{"formula": "PbCdRb2Te4", "sg": "I-42m, No. 121", "xc": "PET-OMAD-S (machine-learned potential)", "single-crystal elastic constant C44 [GPa]": 3.77, "Poisson's ratio ν_H in the Hill approximation": 0.330, "polycrystalline P-wave velocity [km/s]": 2.136, "polycrystalline shear wave velocity [km/s]": 1.076, "elastic-constant Debye temperature T_D [K]": 109.2}
{"formula": "In4Cu2Ag", "sg": "R-3m, No. 166", "xc": "PET-OMat-S (machine-learned potential)", "single-crystal elastic constant C44 [GPa]": 22.11, "Poisson's ratio ν_H in the Hill approximation": 0.354, "polycrystalline P-wave velocity [km/s]": 3.202, "polycrystalline shear wave velocity [km/s]": 1.523, "elastic-constant Debye temperature T_D [K]": 183.0}
{"formula": "AgCa", "sg": "Pm-3m, No. 221", "xc": "DFT-r2SCAN", "single-crystal elastic constant C44 [GPa]": 19.14, "Poisson's ratio ν_H in the Hill approximation": 0.315, "polycrystalline P-wave velocity [km/s]": 3.589, "polycrystalline shear wave velocity [km/s]": 1.864, "elastic-constant Debye temperature T_D [K]": 212.3}
{"formula": "Ti3ScP2", "sg": "I4mm, No. 107", "xc": "PET-OMat-S (machine-learned potential)", "single-crystal elastic constant C44 [GPa]": 82.78, "Poisson's ratio ν_H in the Hill approximation": 0.249, "polycrystalline P-wave velocity [km/s]": 7.238, "polycrystalline shear wave velocity [km/s]": 4.186, "elastic-constant Debye temperature T_D [K]": 552.8}